Calculated properties

Task: estimate the r²SCAN result for spinel ZnIn2O4 [Fd-3m].
Answer: one-dimensional r.m.s. amplitude of vibration of zinc atoms at 298 K 0.078 angstrom, one-dimensional r.m.s. amplitude of vibration of indium atoms at 298 K 0.068 angstrom and one-dimensional r.m.s. amplitude of vibration of oxygen atoms at 298 K 0.074 angstrom

Q: What does r²SCAN give for CaMg2Zn9 [No. 166]?
A: The electrical resistivity along the a axis at 300 K is 15 μΩ cm and the resistivity ρc at T = 300 K is 14 μΩ cm.

Task: estimate the r2SCAN + SOC result for n-type carriers in orthorhombic calcium stannate.
Answer: highest power factor normalised by the relaxation time at 300 K 2.7 ×10¹⁰ W/(m K² s), highest power factor normalised by the relaxation time at 600 K 7.4 ×10¹⁰ W/(m K² s) and highest power factor normalised by the relaxation time at 900 K 13 ×10¹⁰ W/(m K² s)

Task: estimate the r²SCAN result for aluminium vanadate (AlVO4) [No. 2].
Answer: Δa/a (%) per 1% ΔV/V 0.31, Δb/b (%) per 1% ΔV/V 0.29 and percent c-axis strain at 1% volumetric strain 0.45

Task: estimate the r2SCAN + SOC result for n-type carriers in Ba3P4 [No. 43] (remark: The undoped crystal's own electrons and holes change the coefficient by 10 μV/K or more up to 10¹⁸ per cm³ at 600 K and up to 10¹⁹ at 900 K, and the second set's often at heavier doping and lower temperature too. Those values hang on the gap, and on giving electrons and holes the same relaxation time. r2SCAN usually makes a gap too narrow. HSE06 gives these bands a gap of 1.09 eV).
Answer: highest power factor normalised by the relaxation time at 300 K 7.5 ×10¹⁰ W/(m K² s), highest power factor normalised by the relaxation time at 600 K 22 ×10¹⁰ W/(m K² s) and highest power factor normalised by the relaxation time at 900 K 35 ×10¹⁰ W/(m K² s)

Q: What does r²SCAN give for MgGa2GeO6 [No. 15]?
A: The Mg-projected mean phonon frequency is 251 1/cm, the Ga-projected mean phonon frequency is 246 1/cm, the Ge-projected mean phonon frequency is 297 1/cm and the O-projected mean phonon frequency is 478 1/cm.

Q: What does r²SCAN give for α-strontium metatantalate?
A: The static k value is 46.5.
When SrTa2O6 (phase not stated) is measured, the static permittivity is 110.

Task: estimate the r²SCAN result for Cu2HgSnSe2S2 [Fmm2] (at 300 K).
Answer: 50% thermal conductivity accumulation frequency 23 1/cm and 90% thermal conductivity accumulation frequency 83 1/cm

Q: What does HSE give for NbVO4 [No. 35]?
A: The clamped-ion dielectric permittivity ε(∞) is 5.55, the real part of the refractive index is 2.36, the birefringence is 0.373, the sub-gap reflectivity R is 0.163 and the electronic polarizability is 9.62 Å³ per formula unit.

Q: What does r2SCAN+rVV10 give for SnSe3 [No. 11]?
A: The density of states at the Fermi level with spin-orbit coupling is 0.15 per eV per atom.

Q: What does HSE06 + SOC give for electrons in AgCu2NbSe4 [P-42m]?
A: The thermopower at 300 K for a doping level of 1e+18 cm⁻³ is -503 uV/K, the thermopower at 300 K for a doping level of 1e+19 cm⁻³ is -307 uV/K, the thermopower at 300 K for a doping level of 1e+20 cm⁻³ is -134 uV/K and the thermopower at 300 K for a doping level of 1e+21 cm⁻³ is -71 uV/K.

Task: estimate the r2SCAN+rVV10 result for C16H18Cs2N4O12V2 [No. 2].
Answer: mean on-site force constant Φii of Cs 36 N/m, mean on-site force constant Φii of V 734 N/m, mean on-site force constant Φii of C 797 N/m, mean on-site force constant Φii of O 396 N/m, mean on-site force constant Φii of N 612 N/m and mean on-site force constant Φii of H 241 N/m

Task: estimate the HSE result for BaAg2O2 [I41/amd].
Answer: clamped-ion dielectric permittivity ε(∞) 4.88, real part of the refractive index 2.21, birefringence 0.003, sub-gap reflectivity R 0.142 and electronic polarizability 12.5 Å³ per formula unit

Task: estimate the r²SCAN result for ordered Cd0.5Zn0.5Se0.5S0.5 [No. 156].
Answer: static k value 9.6

Q: What does HSE06 + SOC give for n-type carriers in BiCdSe2I [No. 12]?
A: The thermopower at 900 K for a doping level of 1e+18 cm⁻³ is -638 uV/K, the thermopower at 900 K for a doping level of 1e+19 cm⁻³ is -440 uV/K, the thermopower at 900 K for a doping level of 1e+20 cm⁻³ is -243 uV/K and the thermopower at 900 K for a doping level of 1e+21 cm⁻³ is -49 uV/K.

Q: What does r²SCAN give for CaZn2F6 [No. 162] (absolute temperature 300 K)?
A: The median mean free path Λ of thermal energy carriers is 20 nm, the median group velocity vg of the heat carriers is 2.5 km s⁻¹ and the median lifetime of heat-carrying phonons is 6.8 ps.